Calculated properties

Crystal & Case & Theory & Remark & log₁₀ of the uptake-rate ratio of oxidized W to SiO2 at 250 °C & log₁₀ of the uptake-rate ratio of oxidized W to SiO2 at 350 °C \\
\hline
W native oxide (a-WO3 model, OH coverage 4.1 nm⁻²) versus a-SiO2 (OH coverage 4.1 nm⁻²) & initial uptake of bis(2,4-dimethylpentadienyl)ruthenium with no inhibitor, precursor at 10 Pa & transition-state theory on optB88-vdW//r2SCAN+rVV10 (no better than guessing on published processes) & r2SCAN+rVV10 missed its lab check on sticking probabilities; first steps on ideal surfaces, not a film's selectivity; one patch of a glass that a learned potential made; the slab has a lower form; this approach missed its lab check on selectivity; uptake on SiO2 is rough & 4.6 & 4.3 \\